HSE06 run on monoclinic HfO2 in P21/c, C on O's site next to Si on Hf's site, charge +1, spin 1/2, on the O site with 4 Hf at a mean 2.20 Å, about C1 symmetry (remark: this charge is never the stable one) finished: net spin on all the C atoms = 0.73 electrons, net spin on all the Hf atoms = 0.03 electrons, net spin on all the O atoms = 0.21 electrons, net spin on all the Si atoms = 0.02 electrons
ωB97X-D3(BJ) run on the product complex of the gas-phase ligand exchange TiF4 + AlH3 → TiHF3 + AlH2F, singlet finished: Al-F distance (bond that the reaction forms) = 1.80 Å, Al-F Mayer bond order (bond that the reaction forms) = 0.61
scalar-relativistic PBE0 run on Mg–Sc pair (neutral atoms, isolated), zero of energy at infinitely separated atoms, lowest electronic state obtained (remark: not checked against measurements) finished: interaction energy (0.15 Å apart) = 9020.8 eV, interaction energy (0.2 Å apart) = 5179.2 eV, interaction energy (0.25 Å apart) = 3247.4 eV, interaction energy (0.3 Å apart) = 2198.3 eV, interaction energy (0.35 Å apart) = 1577.8 eV, interaction energy (0.4 Å apart) = 1132.6 eV
LAK on r2SCAN geometries run on amorphous ternary oxide containing indium and gallium in a mole ratio of 1 to 5, O atom (bonded to 1 In and 2 Ga; 3.97 Å from the defect) at an O vacancy holding one H (charge +1; as H on metal; the missing O was bonded to 3 Ga; nearest metals Ga at 2.0 Å, Ga at 2.2 Å, Ga at 2.7 Å, Ga at 3.0 Å and Ga at 3.3 Å) (remark: such values missed their lab check; a learned potential made the glass; includes a lasting rearrangement of the glass) finished: quadrupole coupling C_Q of ¹⁷O = 5.40 MHz
r2SCAN+rVV10 run on •N=Si2 center near the Si3N4 interface with polar GaN surfaces, 4.8 Å into the amorphous Si3N4 from interface 2, the N face, (000-1), of GaN against Si3N4, total charge 0, reaction: N• + H2 → N-H + H (remark: one path at one site in one model; not checked against measurements) finished: forward barrier = 0.06 eV, reverse barrier = 0.48 eV, reaction energy (final less initial state) = -0.42 eV
optB86b-vdW on r2SCAN geometries run on hexagonal tantalum disilicide (TaSi2) in P6222, hexagonal, interstitial Cu diffusion (remark: not checked against measurements) finished: migration barrier (along [100]) = 1.54 eV, migration barrier (in all three dimensions) = 1.81 eV, solution energy at the highest saddle (against bulk Cu) = 4.05 eV
DD-PBE0 on HSE06 geometries run on monoclinic zirconia, C on the O site (C_{O}), charge -1, spin 1/2, on the O site with 4 Zr at a mean 2.21 Å, about C1 symmetry, nucleus: Zr with 6 O at 2.05 to 2.31 Å and 1 C at 2.28 Å, 2.28 Å from the atom with the most spin (remark: this charge is never the stable one; the isotropic part lacks core polarization) finished: axial ⁹¹Zr hyperfine coupling b (A∥ = a + 2b) = -18.6 MHz
PBEsol run on Ru(0001), with a quarter layer of O in hcp hollows (2×2), band of the symmetric Ru-O stretch of O bonded to three Ru (mixed with the motion of the slab's own bonds; 4 modes per cell), lateral cell size 1.0 nm² finished: mean length of the stretching bonds = 1.995 Å
ωB97M-V//ωB97X-D3(BJ) run on the gas-phase dissociative electron attachment e⁻ + ZnEt(SMe) → Zn(SMe)⁻ + C2H5 (remark: not checked against measurements) finished: thermochemical threshold energy at 0 K = 1.16 eV
B2GP-PLYP-D3(BJ)//ωB97X-D3(BJ) run on gas-phase DI process e⁻ + InCl2(NSi2H6) → 2e⁻ + InCl2⁺ + NSi2H6 (remark: not checked against measurements) finished: thermochemical threshold energy at 0 K = 11.47 eV
optB88-vdW//r2SCAN+rVV10 run on amorphous SiO2 surface with an OH density of 4.1 nm⁻², reaction [C2H3O2]* + Ta(NMe2)5 → NMe2* + [C2H3O2]Ta(NMe2)4 (Ta(NMe2)5 = pentakis(dimethylamido)tantalum) at a full inhibitor layer of acetic acid (bound by AcOH + OH* → C2H3O2* + H2O; 3.4 per nm²), less one molecule per cell,, lateral cell area: 1.45 nm² (remark: not checked against measurements; one patch of a glass that a learned potential made; the separated products may be too high; the slab has a lower form) finished: reaction energy (from the separated reactants to the separated products) = -0.38 eV
HSE06 run on InGaZnO4 in P2/m, vacancy of O next to a vacancy of Zn, Ga and Zn ordered in rows, charge +1, spin 1/2, on the O site with 2 Ga and 2 Zn at a mean 1.99 Å, about C1 symmetry, nucleus: In with 6 O at 2.13 to 2.23 Å, 2.22 Å from the atom with the most spin finished: quadrupole coupling eQVzz/h of ¹¹⁵In = 191 MHz, field-gradient asymmetry η = 0.61, net spin on the atom (in its Voronoi cell) = -0.006 electrons, net s spin on the atom (in its PAW sphere) = -0.006 electrons, net p spin on the atom (in its PAW sphere) = -0.006 electrons, net d spin on the atom (in its PAW sphere) = 0.003 electrons
ωB97M-V/SMD//B3LYP-D4 run on reaction of H2O with Si(OH)(SiH3)3 in water to give Si(OH)2(SiH3)2 and SiH4, solutes in molecular (undissociated) form, 1 M in pure water, implicit solvation only (remark: checked against only a few measurements) finished: Gibbs energy of reaction at 25 °C = -99.7 kJ/mol, electronic energy of reaction = -84.3 kJ/mol
HSE06 on r2SCAN geometries run on amorphous InGaZnO_x (In/Ga/Zn molar ratio 3/1/2), In atom (bonded to 5 O at 2.05 to 2.34 Å), quenched structure 7, no defects (remark: such values missed their lab check, which had only other elements; a learned potential made the glass; the sign means little, as η is near 1) finished: quadrupole coupling C_Q of ¹¹⁵In = -167 MHz
r2SCAN-D4//ωB97X-D3(BJ) run on gas-phase dissociation SiBr(NMe2)2 → Si(NMe2)2 + Br (remark: not checked against measurements) finished: bond dissociation energy at 0 K = 2.53 eV
HSE06+rVV10 on r2SCAN+rVV10 geometries run on free-standing monolayer 1H-MoS2 with a vacancy of one Mo and three of its S neighbours (cut from the upper face), 77-atom supercell of the sheet finished: highest filled level relative to the vacuum (upper face) = -6.18 eV, lowest empty level relative to the vacuum (upper face) = -4.74 eV
r2SCAN run on amorphous form of Ga2O3, O atom (bonded to 4 Ga; 3.90 Å from the defect) at interstitial H (charge -1; as H on metal; nearest metals Ga at 1.5 Å, Ga at 2.9 Å, Ga at 2.9 Å, Ga at 3.0 Å and Ga at 3.0 Å) (remark: not checked against measurements; a learned potential made the glass; usually not the lowest form at this charge; includes a lasting rearrangement of the glass; without the cell's charged background, about 0.2 eV higher per unit of positive charge; with the core hole its sign may differ) finished: initial-state O 1s binding-energy shift (relative to its element's mean in the defect-free film) = -0.10 eV, initial-state O 1s binding-energy shift (relative to the same atom without the defect) = -0.13 eV
RPBE+D4 run on Ru(0001)/double-layer graphene coincidence interface containing Mo, one solute atom per 0.82 nm², matched at 13:16 surface cells, rotated by 13.9°, graphene strained by -1% and -1% (remark: the same calculation in r2SCAN missed its lab check; an idealized interface, with no sites tried inside the graphene) finished: Rice-Wang change in the work of separation per solute atom (negative if embrittling) (solute on the graphene fracture surface) = 7.25 eV
PBEsol on r2SCAN+rVV10 geometries run on rutile TiO2 with 1 Al for Ti and 1 V for Ti in 8 formula units, lowest arrangement found, stress-free, space group P1, the ideal rutile cell's axes a ≤ b (remark: this method missed its lab check) finished: optical permittivity along a = 6.53, optical permittivity along b = 6.63, optical permittivity along c = 7.67
r2SCAN run on polar orthorhombic (Pca21) HfO2 with La on 12.5% of the cation sites and W on 6.25% of the cation sites, no applied stress, random alloy modelled by one Hf26La4W2O64 SQS, single-domain, axis convention: 1 the longest axis, 3 parallel to P on the fluorite-referenced branch (remark: not checked against measurements) finished: elastic constant C44 = 75 GPa, elastic constant C55 = 57 GPa, elastic constant C66 = 92 GPa
optB88-vdW//r2SCAN+rVV10 run on pristine TiN(100), tricarbonyl(2,3-dimethylbutadiene)ruthenium adsorbed on a full inhibitor layer of butanethiol (bound by BuSH → C4H9S* + ½ H2; 5.6 per nm²), less one molecule per cell,, lateral cell area: 1.78 nm² (remark: not checked against measurements; its electronic state is in doubt; the reference layer relaxed to a lower form) finished: molecular adsorption energy (negative if bound) = -0.64 eV
harmonic transition-state theory on rev-vdW-DF2 run on Al(C2H5)Cl2* fragmentation step giving AlCl2* + C2H5* on a CoAl(110) slab with an Al/Co mixed termination (remark: this method missed its lab check on barriers) finished: log10 of the forward rate constant in s⁻¹ (200 °C) = 7.6, log10 of the forward rate constant in s⁻¹ (300 °C) = 8.3, log10 of the forward rate constant in s⁻¹ (400 °C) = 8.8, log10 of the backward rate constant in s⁻¹ (300 °C, per site at unit coverages) = 6.1, log10 of the reaction probability per collision from the gas (300 °C) = 0.0
ωB97M-V//ωB97X-D3(BJ) run on gaseous AuMe(PF3), name: methyl(trifluorophosphine)gold (remark: not checked against measurements) finished: vertical ionization energy = 9.41 eV, adiabatic ionization energy = 8.98 eV, adiabatic electron affinity = 0.45 eV, anion vertical detachment energy = 3.04 eV
ωB97M-V/C-PCM//B3LYP-D4 with no outer waters run on the aqueous equilibrium [Co(H2O)6]²⁺ + C2F3O2⁻ ⇌ [Co(C2F3O2)(H2O)5]⁺ + H2O, ligand, in any protonation state: trifluoroacetate (remark: the same calculation in ωB97M-V/SMD missed its lab check) finished: log10 of the binding constant at 25 °C = 5.5
B2GP-PLYP-D3(BJ)//ωB97X-D3(BJ) run on gas-phase dissociative electron attachment e⁻ + c-C3F6 → C3F5⁻ (SMILES F[C]1C(F)(F)C1(F)F) + F, parent molecule: hexafluorocyclopropane (remark: not checked against measurements) finished: thermochemical threshold energy at 0 K = 2.15 eV
optB88-vdW//rev-vdW-DF2 run on O2* → 2 O* on EtCp-precovered Ir(111) (1.2 EtCp/nm²), simulation cell of 1.61 nm² in the surface plane (remark: the same calculation in rev-vdW-DF2 missed its lab check on clean surfaces' barriers; the clean surface's cell may differ in width) finished: energy of the transition state less that on the clean surface, both relative to the gas = -0.02 eV
RPBE//rev-vdW-DF2 run on reaction Mo(N(CH3)2)4* → Mo(N(CH3)2)3* + N(CH3)2* on Mo(111) (remark: the top lies below the separated reactants or products) finished: activation barrier from the adsorbed reactant = -0.04 eV, energy of the transition state relative to the gas-phase reactant = -0.45 eV
PBEsol ΔSCF on r2SCAN+rVV10 geometries run on clean NiSi(010) surface (indexed in Pnma with b as the shortest axis), W atom (bonded to 6 C) of intact adsorbed W(CO)6, coverage 0.89 × 10¹⁴ cm⁻² (remark: its lab check passed, but had no case like this; the thin slab distorts; the surface is metastable, as it has a lower form; its calibration, in a metal, may not carry over; a bond of the surface opens; less sure for a transition metal in a compound) finished: core-level W 4f7/2 binding energy (from the Fermi level, calibrated to one measured line) = 31.20 eV
r2SCAN+rVV10 run on Br adsorbed on clean RuAl(110), coverage 4.0 nm⁻², lateral cell area of 1.00 nm² (remark: r2SCAN+rVV10's magnetism here may be an artefact; this method missed its lab check on level shifts) finished: work function = 4.89 eV, change in work function from the unmodified surface = 0.06 eV
HSE06 on r2SCAN geometries run on Lu-substituted InGaZnO4 (R3m, 25% of the Zn sublattice, 3.1×10²¹ cm⁻³), crystalline, separate Ga and Zn layers, periodic dopants (q = 0), undoped r2SCAN cell, w/o SOC (remark: not checked against measurements) finished: Fermi level above the conduction band edge (undoped host with as many electrons in jellium) = 2.116 eV
HSE06-D3(BJ)//r2SCAN+rVV10 run on H-terminated Si(111) (one H per surface Si atom), etch step (*Si)GeH2F + H(g) → *Si• + GeH3F(g) (H• breaking the last Ge-Si back bond, from the Ge side), periodic slab with a lateral area of 1.15 nm² (remark: not checked against measurements) finished: adsorption energy before reaction (negative if bound) = -0.01 eV, reaction energy (from the separated reactants to the separated products) = -0.66 eV, reaction energy (from the separated reactants to the adsorbed products, before desorption) = -0.98 eV, desorption energy of the gaseous product = 0.32 eV
r2SCAN-D4//ωB97X-D3(BJ) run on dissociative electron ionisation of an isolated WOI molecule into WI⁺, atomic oxygen and 2 outgoing electrons (remark: not checked against measurements) finished: thermochemical threshold energy at 0 K = 15.22 eV